DFT results

Si, diffusion of interstitial K, singly positive / CCSD(T) embedded in RPA+ / migration barrier (in all three dimensions): 1.53 eV
garnet Y<sub>3</sub>Al<sub>5</sub>O<sub>12</sub>, diffusion of interstitial Ni, net charge 0 / CCSD(T) embedded in RPA+ (remark: this method missed its lab check) / migration barrier (in all three dimensions): 0.63 eV
BaO, Ba migration by the vacancy mechanism, rock-salt, charge -2 / CCSD(T) embedded in RPA+ (remark: not checked against measurements) / migration barrier (one hop, over the shortest distance, 3.92 Å): 1.44 eV
hexagonal La<sub>2</sub>O<sub>3</sub>, La-vacancy-assisted migration of La-site Al, triply negative / r²SCAN (remark: The lowest form's or the saddle's largest moves, in the smaller cell and then in HSE06, add up to over 0.8 Å, so HSE06's value is less sure) / migration barrier (within the (0 0 1) plane): 1.51 eV / top of the highest hop in which the guest moves: 1.51 eV / upper bound on the migration barrier (in all three dimensions): 2.36 eV
ZnS [F-43m], Cl migration by the interstitial mechanism, zinc-blende, charge -1 / HSE / migration barrier (in all three dimensions): 0.41 eV
α-quartz GeO<sub>2</sub>, diffusion of interstitial He, net charge 0 / CCSD(T) embedded in RPA+ (remark: this method missed its lab check) / migration barrier (along [0 0 1]): 0.16 eV
polar orthorhombic HfO<sub>2</sub>, diffusion of interstitial Si, net charge 0 / r²SCAN / migration barrier (along [0 0 1]): 1.42 eV / upper bound on the migration barrier (within the (0 1 0) plane): 1.51 eV / upper bound on the migration barrier (in all three dimensions): 2.04 eV
HfSiO4, S migration by the vacancy mechanism, zircon-type, on O's site, paired with a vacancy of O, charge 0 / HSE (remark: At the highest saddle the closed shell isn't the lowest electronic state; this method missed its lab check) / migration barrier (in all three dimensions): 4.29 eV
GaAs, diffusion of interstitial B, singly negative / CCSD(T) embedded in RPA+ (remark: The region's orbitals weren't clearly set apart from the rest in both structures, so the two regions may not be alike) / migration barrier (in all three dimensions): 0.88 eV
rhombohedral LiTaO<sub>3</sub>, diffusion of interstitial In, triply positive / HSE / migration barrier (within the (0 0 1) plane): 3.65 eV
ordered zincblende SiGe, diffusion of interstitial Ta, singly positive, unpaired electrons: 2 / RPA+ on r2SCAN's orbitals (remark: r2SCAN's gap at that k-point is only 0.44 eV in one structure, and the RPA is unsure at small gaps) / migration barrier (in all three dimensions): 2.13 eV
ZnSe, Zn-vacancy-assisted migration of Zn-site Ga, singly negative / RPA+ on r2SCAN's orbitals (remark: this method missed its lab check) / migration barrier (in all three dimensions): 1.68 eV
black dioptase (CuSiO<sub>3</sub>), vacancy-mediated Cu self-diffusion, ion charge: 2, path: the easiest / r2SCAN on a learned potential's paths / migration barrier: 1.70 eV
Zn2(TeO3)Br2 [Pccn], Br migration by the vacancy mechanism, charge: -1, path: the easiest / r2SCAN+rVV10 on a learned potential's paths / migration barrier: 0.73 eV
zincblende BN, diffusion of interstitial Fe, doubly positive / HSE (remark: At the highest saddle the closed shell isn't the lowest electronic state; this method missed its lab check) / migration barrier (in all three dimensions): 3.68 eV
diamond-cubic C, diffusion of interstitial Na, singly positive / RPA+ on HSE06's orbitals / migration barrier (in all three dimensions): 2.12 eV
benitoite-type KCaP<sub>3</sub>O<sub>9</sub>, diffusion of interstitial K, ion charge: 1, path: the easiest / r2SCAN on a learned potential's paths / migration barrier: 1.09 eV
rhombohedral YOF, diffusion of interstitial Ta, doubly positive, unpaired electrons: 1 / HSE (remark: In r2SCAN the search met a form with two or more host atoms on other elements' sites, 2.2 eV under the path's top) / migration barrier (within the (0 0 1) plane): 4.07 eV
rutile SnO<sub>2</sub>, Sn-vacancy-assisted migration of Sn-site Ge, net charge -4 / r²SCAN (remark: r2SCAN's barrier changed by -0.31 eV from the smaller supercell to the larger, so it may not be converged in the cell's size) / migration barrier (in all three dimensions): 2.58 eV / top of the highest hop in which the guest moves: 2.58 eV
monoclinic ZrO<sub>2</sub>, diffusion of interstitial Pt, doubly positive / r²SCAN (remark: this method missed its lab check) / migration barrier (along [1 0 1]): 3.71 eV
bixbyite Sc<sub>2</sub>O<sub>3</sub>, vacancy-mediated O self-diffusion, doubly positive / RPA+ on HSE06's orbitals (remark: not checked against measurements) / migration barrier (one hop, over the third shortest distance, 2.84 Å): 0.63 eV
ordered zincblende InGaAs<sub>2</sub>, diffusion of interstitial Ag, singly positive / RPA+ on r2SCAN's orbitals / migration barrier (in all three dimensions): 0.35 eV
SrAu<sub>2</sub>Ge<sub>2</sub> [I4/mmm, No. 139], diffusion of interstitial Au, path: the easiest / r2SCAN on a learned potential's paths / migration barrier: 0.25 eV
ZrSiO4 [I41/amd], Hf migration by the interstitial mechanism, zircon-type, charge +2 / HSE (remark: In r2SCAN a form with the displaced host atom further from the guest, or the host further rearranged, lies up to 0.1 eV below the lowest compact form) / migration barrier (along [0 0 1]): 0.59 eV